Computed values

compound  symmetry  functional  result
TiPt3Sb5  P21  r2SCAN+rVV10  calculated direct band gap 0.36 eV
rhombohedral Sr2Ga6O9S2  R32  r2SCANh  calculated direct band gap 4.59 eV; calculated SOC-corrected band gap 4.18 eV; density 4.87 g cm⁻³; decomposition energy (negative if stable) 51 meV atom⁻¹